| crystal | system | theory | remark | binding energy E_b of the oxygen 1s level with respect to the vacuum level of the surface without adsorbates (calibrated to one measured line) [eV] | ΔBE(O 1s) vs. the substrate peak [eV] |
|---|---|---|---|---|---|
| α-cristobalite SiO2(101) slab with single (Q3) silanols at a coverage of 4.9 nm⁻² | surface O atom (bonded to Si, and to Si of the adsorbate; 0.1 Å above the adsorbate-free surface's top heavy atom) beside the adsorbed product of the step O-SiH2(NEt2)* → O-SiH2(NHEt)* + CH2=CH2 (earlier: SiH2(NEt2)2 binds at O-H and loses NEt2 as HNEt2), coverage = 0.61/nm2 | PBEsol ΔSCF on r2SCAN+rVV10 geometries | its lab check passed, but had no case like this; the product may have lower forms | 538.00 | 0.06 |